Calculated properties

DFT-r2SCAN run on SrNi2In (R-3m) finished: reflectivity at 450 nm = 51 %, reflectivity at 550 nm = 49 %, reflectivity at 633 nm = 49 %, reflectivity at 650 nm = 49 %
DFT-r2SCAN run on trigonal RbNaZn2P2 (#164) finished: energy separation between the two highest valence bands = 0.00 eV
DFT-r2SCAN run on monoclinic Cs2Rb3KF6 (#12) finished: conduction-band density-of-states effective mass = 0.47 m0, effective density of states in the conduction band at 300 K = 8.1e+18 per cm³, gap to the next-higher conduction band = 0.77 eV, mh* = 3.4 m0, effective hole mass for density of states calculations = 11 m0, effective density of states at the valence band edge at 300 K = 9.4e+20 per cm³
r2SCAN+rVV10 shifted to the HSE06 gap run on tetragonal K3CdCl5 (#140) finished: direct optical absorption onset E_onset at 1 μm⁻¹ = 4.93 eV, calculated onset–gap separation (E_onset − E_gap) = 0.21 eV, direct optical absorption onset E_onset at 10 μm⁻¹ = 6.42 eV, 589 nm absorption coefficient due to k-conserving transitions = 0.00 per μm, limiting efficiency of a 0.5-micrometre-thick solar cell based on the direct absorption spectrum = 0.0 %
r2SCAN+rVV10 run on monoclinic La6As3PS2 (#12) finished: mean atomic volume = 28 Å^3/atom
DFT-r2SCAN run on NiPtSi2 (P4mm) finished: zz component of the Ni electric-field-gradient tensor in its principal axis system = -0.94 ×10²¹ V/m², quadrupole asymmetry parameter for nickel = 0.00, absolute value of the nuclear quadrupole coupling constant of nickel = 3.67 MHz, highest nuclear quadrupole resonance frequency of nickel = 1.83 MHz
DFT-r2SCAN run on Li4SiO4 (Cmcm) finished: conduction-band density-of-states effective mass = 0.63 m0, effective density of states in the conduction band at 300 K = 1.3e+19 per cm³, gap to the next-higher conduction band = 1.85 eV, mh* = 4.5 m0, effective hole mass for density of states calculations = 6.0 m0, effective density of states at the valence band edge at 300 K = 3.7e+20 per cm³
DFT-r2SCAN run on tetragonal Y2Sc2BiP (#107) finished: absolute value of the nuclear quadrupole coupling constant of bismuth = 116 MHz, highest nuclear quadrupole resonance frequency of bismuth = 19.4 MHz, zz component of the P electric-field-gradient tensor in its principal axis system = -1.01 ×10²¹ V/m², quadrupole asymmetry parameter for phosphorus = 0.00